| crystal | case | functional | remark | initial-state chemical shift of the O 1s binding energy from its mean in the defect-free film [eV] | initial-state chemical shift of the O 1s XPS binding energy from the same atom's defect-free value [eV] |
|---|---|---|---|---|---|
| amorphous InGaO_x (In/Ga = 2/1) | O atom (bonded to 3 In and 1 Ga; to 2 In and 1 Ga without the defect; 2.71 Å from the defect) at an O vacancy with one H 2.6 Å away (charge -1; as H on metal; the missing O was bonded to 3 In and 1 Ga; the metals nearest to the vacant site are In at 1.7 Å, Ga at 2.2 Å, In at 2.2 Å, Ga at 2.5 Å and Ga at 3.5 Å) | r²SCAN | not checked against measurements; a learned potential made the glass; metals trap two of the electrons, and in HSE06 such forms are almost never as stable as charge +1; without the cell's charged background, about 0.2 eV higher per unit of positive charge; with the core hole its sign may differ | -0.13 | 0.23 |
| amorphous InZnO_x (In/Zn = 1/5) | O atom (bonded to 1 In and 2 Zn; 3.78 Å from the defect) at interstitial H (charge +1; as a hydroxyl; nearest metals Zn at 2.4 Å, Zn at 2.5 Å, Zn at 2.5 Å, Zn at 2.6 Å and Zn at 2.6 Å) | r²SCAN | not checked against measurements; a learned potential made the glass; includes a lasting rearrangement of the glass; without the cell's charged background, about 0.2 eV higher per unit of positive charge; with the core hole its sign may differ | -0.82 | -0.07 |
| amorphous InGaO_x (In/Ga = 1/2) | O atom (bonded to 1 In and 2 Ga; 2.84 Å from the defect) at interstitial H (charge -1; as H on metal; nearest metals In at 1.7 Å, In at 2.3 Å, Ga at 3.0 Å, In at 3.1 Å and Ga at 3.1 Å) | r²SCAN | not checked against measurements; a learned potential made the glass; usually not the lowest form at this charge; without the cell's charged background, about 0.2 eV higher per unit of positive charge; with the core hole its sign may differ | -0.32 | -0.23 |
| amorphous indium gallium zinc oxide with an atomic ratio of In:Ga:Zn = 2:3:1 | O atom (of a hydroxyl; neighbours Ga at 1.95 Å (which has 5 O), In at 2.18 Å (6 O), In at 2.51 Å (5 O); H at 0.982 Å; 0.98 Å from the defect) at interstitial H (charge -1; as a hydroxyl; nearest metals Ga at 2.5 Å, In at 2.6 Å, In at 2.7 Å, In at 3.0 Å and In at 3.2 Å) | r²SCAN | not checked against measurements; a learned potential made the glass; it may ionize in a larger cell; metals trap two of the electrons, and in HSE06 such forms are almost never as stable as charge +1; without the cell's charged background, about 0.2 eV higher per unit of positive charge; with the core hole its sign may differ | 0.93 | 1.75 |
| amorphous GaZnO_x (Ga/Zn = 1/1) | O atom (bonded to 2 Ga and 1 Zn; 2.69 Å from the defect) at interstitial H (charge +1; as a hydroxyl; nearest metals Zn at 2.2 Å, Ga at 2.3 Å, Zn at 2.4 Å, Zn at 2.6 Å and Ga at 2.6 Å) | r²SCAN | not checked against measurements; a learned potential made the glass; without the cell's charged background, about 0.2 eV higher per unit of positive charge; with the core hole its sign may differ | -0.24 | -0.05 |
| amorphous indium gallium zinc oxide with an atomic ratio of In:Ga:Zn = 3:2:1 | O atom (bonded to 2 In and 2 Ga; 2.38 Å from the defect) at interstitial H (charge -1; as a hydroxyl; nearest metals In at 2.6 Å, In at 2.6 Å, Ga at 2.7 Å, In at 2.7 Å and Ga at 3.0 Å) | r²SCAN | not checked against measurements; a learned potential made the glass; it may ionize in a larger cell; metals trap two of the electrons, and in HSE06 such forms are almost never as stable as charge +1; without the cell's charged background, about 0.2 eV higher per unit of positive charge; with the core hole its sign may differ | -0.17 | 0.03 |
| amorphous InZnO_x (In/Zn = 2/1) | O atom (bonded to 4 In; to 3 In without the defect; 3.08 Å from the defect) at an O vacancy holding two H (charge +2; as one H on metal and a hydroxyl; the missing O was bonded to 3 In and 1 Zn; nearest metals In at 2.1 Å, In at 2.1 Å, In at 2.6 Å, Zn at 2.9 Å and In at 3.2 Å) | r²SCAN | not checked against measurements; a learned potential made the glass; without the cell's charged background, about 0.2 eV higher per unit of positive charge; with the core hole its sign may differ | 0.17 | 0.34 |
| amorphous GaZnO_x (Ga/Zn = 5/1) | O atom (bonded to 4 Ga; 2.83 Å from the defect) at an O vacancy holding two H (charge 0; as two H on metals; the missing O was bonded to 3 Ga; nearest metals Ga at 1.9 Å, Ga at 2.1 Å, Ga at 2.6 Å, Ga at 3.0 Å and Ga at 3.4 Å) | r²SCAN | not checked against measurements; a learned potential made the glass; with the core hole its sign may differ | 0.62 | -0.16 |
| amorphous InGaO_x (In/Ga = 3/1) | O atom (bonded to 3 In; 3.79 Å from the defect) at an O vacancy (charge 0; the missing O was bonded to 4 In; nearest metals In at 1.8 Å, In at 2.0 Å, In at 2.4 Å, In at 2.6 Å and In at 3.3 Å) | r²SCAN | not checked against measurements; a learned potential made the glass; it may ionize in a larger cell; with the core hole its sign may differ | -0.23 | -0.06 |
| amorphous InZnO_x (In/Zn = 1/1) | O atom (bonded to 1 In and 3 Zn; 3.28 Å from the defect) at interstitial H (charge -1; as H on metal; nearest metals Zn at 1.7 Å, Zn at 1.7 Å, Zn at 2.1 Å, In at 3.4 Å and Zn at 3.5 Å) | r²SCAN | not checked against measurements; a learned potential made the glass; usually not the lowest form at this charge; includes a lasting rearrangement of the glass; without the cell's charged background, about 0.2 eV higher per unit of positive charge; with the core hole its sign may differ | 0.54 | 0.20 |
| amorphous In-Ga-Zn oxide (In:Ga:Zn = 2:1:3) | O atom (bonded to 2 In and 2 Zn; 2.63 Å from the defect) at an O vacancy holding two H (charge 0; as two H on metals; the missing O was bonded to 3 In and 1 Zn; nearest metals In at 2.0 Å, In at 2.1 Å, Zn at 2.5 Å, In at 2.6 Å and Zn at 3.2 Å) | r²SCAN | not checked against measurements; a learned potential made the glass; with the core hole its sign may differ | 0.61 | 0.04 |
| amorphous-phase Ga2O3 | O atom (bonded to 3 Ga; 2.55 Å from the defect) at an O vacancy holding one H (charge -1; as H on metal; the missing O was bonded to 3 Ga; nearest metals Ga at 1.4 Å, Ga at 1.7 Å, Ga at 2.1 Å, Ga at 3.1 Å and Ga at 3.5 Å) | r²SCAN | not checked against measurements; a learned potential made the glass; metals trap two of the electrons; without the cell's charged background, about 0.2 eV higher per unit of positive charge; with the core hole its sign may differ | -0.17 | -0.22 |
| amorphous indium gallium zinc oxide with an atomic ratio of In:Ga:Zn = 3:1:1 | O atom (bonded to 2 In and 1 Zn; to 2 In and 2 Zn without the defect; 3.23 Å from the defect) at an O vacancy holding one H (charge +1; as H on metal; the missing O was bonded to 2 In and 2 Zn; nearest metals Zn at 1.5 Å, In at 2.2 Å, In at 2.3 Å, Zn at 2.3 Å and Zn at 3.4 Å) | r²SCAN | not checked against measurements; a learned potential made the glass; without the cell's charged background, about 0.2 eV higher per unit of positive charge; with the core hole its sign may differ | -0.43 | -0.33 |
| amorphous GaZnO_x (Ga/Zn = 2/1) | O atom (neighbours Ga at 1.86 Å (which has 4 O), Ga at 1.90 Å (3 O), Ga at 1.92 Å (4 O); 2.38 Å from the defect) at an O vacancy holding one H (charge +1; as H on metal; the missing O was bonded to 2 Ga and 2 Zn; nearest metals Ga at 1.7 Å, Ga at 2.2 Å, Zn at 2.5 Å, Zn at 2.5 Å and Zn at 2.9 Å) | r²SCAN | not checked against measurements; a learned potential made the glass; without the cell's charged background, about 0.2 eV higher per unit of positive charge; with the core hole its sign may differ | 0.41 | 0.79 |
| amorphous InZnO_x (In/Zn = 1/2) | O atom (bonded to 2 In and 2 Zn; 3.08 Å from the defect) at interstitial H (charge -1; as H on metal; nearest metals Zn at 1.6 Å, Zn at 1.7 Å, In at 2.8 Å, Zn at 2.8 Å and Zn at 3.3 Å) | r²SCAN | not checked against measurements; a learned potential made the glass; usually not the lowest form at this charge; without the cell's charged background, about 0.2 eV higher per unit of positive charge; with the core hole its sign may differ | -0.51 | -0.04 |
| amorphous indium gallium zinc oxide with an atomic ratio of In:Ga:Zn = 2:1:2 | O atom (bonded to 3 In; 1.49 Å from the defect) at interstitial H (charge -1; as a hydroxyl; nearest metals In at 2.6 Å, In at 2.7 Å, Ga at 2.7 Å, In at 2.8 Å and In at 3.0 Å) | r²SCAN | not checked against measurements; a learned potential made the glass; it may ionize in a larger cell; metals trap two of the electrons, and in HSE06 such forms are almost never as stable as charge +1; includes a lasting rearrangement of the glass; without the cell's charged background, about 0.2 eV higher per unit of positive charge; with the core hole its sign may differ | 0.27 | 0.60 |
| amorphous In-Ga-Zn oxide (In:Ga:Zn = 10:1:1) | O atom (bonded to 3 In and 1 Zn; 2.76 Å from the defect) at interstitial H (charge -1; as H on metal; nearest metals In at 1.7 Å, Zn at 2.2 Å, Ga at 3.0 Å, In at 3.1 Å and In at 3.5 Å) | r²SCAN | not checked against measurements; a learned potential made the glass; usually not the lowest form at this charge; includes a lasting rearrangement of the glass; without the cell's charged background, about 0.2 eV higher per unit of positive charge; with the core hole its sign may differ | 0.28 | -0.06 |
| amorphous InGaZnO4 (cooled at 270 K/ps) | O atom (bonded to 2 Ga and 1 Zn; 2.48 Å from the defect) at an O vacancy with one H 2.1 Å away (charge -1; as H on metal; the missing O was bonded to 1 Ga and 3 Zn; the metals nearest to the vacant site are Ga at 1.7 Å, Zn at 1.8 Å, Zn at 2.0 Å, Zn at 2.6 Å and Zn at 2.7 Å) | r²SCAN | not checked against measurements; a learned potential made the glass; it may ionize in a larger cell; metals trap two of the electrons, and in HSE06 such forms are almost never as stable as charge +1; includes a lasting rearrangement of the glass; without the cell's charged background, about 0.2 eV higher per unit of positive charge; with the core hole its sign may differ | -0.17 | 0.22 |
| amorphous InGaO_x (In/Ga = 1/5) | O atom (bonded to 1 In and 2 Ga; 2.77 Å from the defect) at an O vacancy holding one H (charge -1; as H on metal; the missing O was bonded to 3 Ga; nearest metals Ga at 1.9 Å, Ga at 2.1 Å, Ga at 2.2 Å, Ga at 3.2 Å and Ga at 3.3 Å) | r²SCAN | not checked against measurements; a learned potential made the glass; metals trap two of the electrons, and in HSE06 such forms are almost never as stable as charge +1; without the cell's charged background, about 0.2 eV higher per unit of positive charge; with the core hole its sign may differ | -0.08 | -0.36 |
| amorphous indium gallium zinc oxide with an atomic ratio of In:Ga:Zn = 5:1:6 | O atom (bonded to 2 Ga and 1 Zn; to 2 In and 2 Ga without the defect; 1.59 Å from the defect) at interstitial H (charge -1; as a hydroxyl; nearest metals In at 2.6 Å, In at 2.6 Å, In at 2.6 Å, Ga at 2.7 Å and Zn at 2.9 Å) | r²SCAN | not checked against measurements; a learned potential made the glass; it may ionize in a larger cell; metals trap two of the electrons, and in HSE06 such forms are almost never as stable as charge +1; includes a lasting rearrangement of the glass; without the cell's charged background, about 0.2 eV higher per unit of positive charge; with the core hole its sign may differ | 0.28 | -0.65 |
| amorphous indium gallium zinc oxide with an atomic ratio of In:Ga:Zn = 1:3:6 | O atom (bonded to 1 Ga and 2 Zn; 2.94 Å from the defect) at interstitial H (charge -1; as a hydroxyl; nearest metals Zn at 2.4 Å, Ga at 2.4 Å, Zn at 2.5 Å, Zn at 2.6 Å and Ga at 2.6 Å) | r²SCAN | not checked against measurements; a learned potential made the glass; metals trap two of the electrons, and in HSE06 such forms are almost never as stable as charge +1; includes a lasting rearrangement of the glass; without the cell's charged background, about 0.2 eV higher per unit of positive charge; with the core hole its sign may differ | -0.17 | 0.03 |
| amorphous indium gallium zinc oxide with an atomic ratio of In:Ga:Zn = 1:4:1 | O atom (bonded to 1 In and 2 Ga; 2.32 Å from the defect) at interstitial H (charge +1; as a hydroxyl; nearest metals Ga at 2.3 Å, Ga at 2.6 Å, In at 2.7 Å, Zn at 3.0 Å and Ga at 3.2 Å) | r²SCAN | not checked against measurements; a learned potential made the glass; without the cell's charged background, about 0.2 eV higher per unit of positive charge; with the core hole its sign may differ | 0.17 | 0.27 |
| amorphous InZnO_x (In/Zn = 5/1) | O atom (neighbours Zn at 2.00 Å (which has 4 O), In at 2.10 Å (6 O), In at 2.12 Å (5 O); 3.22 Å from the defect) at an O vacancy holding one H (charge +1; as H on metal; the missing O was bonded to 3 In and 1 Zn; nearest metals In at 2.1 Å, In at 2.2 Å, In at 2.6 Å, Zn at 3.3 Å and In at 3.4 Å) | r²SCAN | not checked against measurements; a learned potential made the glass; without the cell's charged background, about 0.2 eV higher per unit of positive charge; with the core hole its sign may differ | 0.08 | -0.36 |